First-principles data

Q: What does r2SCAN+rVV10 give for the (10-11) surface of Co<sub>3</sub>Al<sub>4</sub> (R-3m, no. 166) (6.8 Å film)?
A: The density of electronic states g(E) within roughly 0.2 eV on either side of the Fermi level is 0.438 states/eV per atom, the spin polarization near the Fermi level is -42.55 % and the largest single-site spin moment (m<sub>max</sub>) is 1.402 Bohr magnetons.

Q: What does PBEsol give for the (100) surface of RuCo2CuAl4 (I4/mmm) (9.8 Å film)?
A: The density of electronic states g(E) within roughly 0.2 eV on either side of the Fermi level is 0.552 states/eV per atom, the spin polarization near the Fermi level is -3.78 % and the largest single-site spin moment (m<sub>max</sub>) is 0.673 Bohr magnetons.

Q: What does PBEsol give for the (100) surface of SrAu<sub>2</sub>Al<sub>2</sub> (P4/nmm, no. 129) (6.7 Å film) (remark: doubtful)?
A: The density of electronic states g(E) within roughly 0.2 eV on either side of the Fermi level is 0.547 states/eV per atom.

Q: What does r2SCAN give for the (10-10) surface of YScPt (P-62m) (12.2 Å film)?
A: The density of electronic states g(E) within roughly 0.2 eV on either side of the Fermi level is 1.128 states/eV per atom.

Q: What does HISS+SOC give for the (110) surface of AuCu<sub>2</sub> (I4/mmm, no. 139) (6.5 Å film)?
A: The density of electronic states g(E) within roughly 0.2 eV on either side of the Fermi level is 0.193 states/eV per atom.

Q: What does PBEsol give for the (0001) surface of Mg<sub>4</sub>PdZn<sub>2</sub> (R-3m, no. 166) (14.4 Å film)?
A: The density of electronic states g(E) within roughly 0.2 eV on either side of the Fermi level is 0.391 states/eV per atom.

Task: estimate the r2SCAN result for a thin (010)-oriented layer of TiIr (about 8 Å thick ({110} on the underlying tetragonal axes), with Ni for the outermost Ir).
Answer: density of electronic states g(E) within roughly 0.2 eV on either side of the Fermi level 1.397 states/eV per atom

Task: estimate the mBEEF result for the (101) surface of Ti<sub>3</sub>Fe<sub>2</sub>Ga (P4/mmm, no. 123) (8.3 Å film).
Answer: density of electronic states g(E) within roughly 0.2 eV on either side of the Fermi level 0.588 states/eV per atom

Task: estimate the HSE06 result for Fe<sub>2</sub>Co (P-3m1, no. 164).
Answer: density of electronic states g(E) within roughly 0.2 eV on either side of the Fermi level 0.248 states/eV per atom, spin polarization near the Fermi level -22.87 % and largest single-site spin moment (m<sub>max</sub>) 3.083 Bohr magnetons

Q: What does HSE06 give for the (010) surface of NbVSb<sub>4</sub> (Cm, no. 8) (5.4 Å film)?
A: The density of electronic states g(E) within roughly 0.2 eV on either side of the Fermi level is 0.531 states/eV per atom.

Q: What does HSE06 give for the (0001) surface of Pt<sub>6</sub>Ga<sub>8</sub>Si (R-3, no. 148) (10.5 Å film)?
A: The density of electronic states g(E) within roughly 0.2 eV on either side of the Fermi level is 0.183 states/eV per atom.

Task: estimate the HSE06 result for LaBi<sub>2</sub>Sb<sub>2</sub> (Cmcm, no. 63).
Answer: density of electronic states g(E) within roughly 0.2 eV on either side of the Fermi level 0.412 states/eV per atom